DD-RSH-CAM with spin-orbit coupling gives TiSnO<sub>4</sub> (titanium tin oxide) (space group #65) a calculated smallest vertical gap relative to the band gap E<sub>g</sub>, both from DD-RSH-CAM of 0.00 eV.

DD-RSH-CAM with spin-orbit coupling gives Cd<sub>4</sub>TeSe<sub>3</sub> (space group #121) a calculated smallest vertical gap relative to the band gap E<sub>g</sub>, both from DD-RSH-CAM of 0.00 eV.

DD-RSH-CAM with spin-orbit coupling predicts that Be<sub>2</sub>Ge<sub>2</sub>As<sub>3</sub>P (space group #5) has a calculated smallest vertical gap relative to the band gap E<sub>g</sub>, both from DD-RSH-CAM of 0.33 eV.

DD-RSH-CAM gives cubic carnegieite NaAlSiO<sub>4</sub> a calculated smallest vertical gap relative to the band gap E<sub>g</sub>, both from DD-RSH-CAM of 0.04 eV.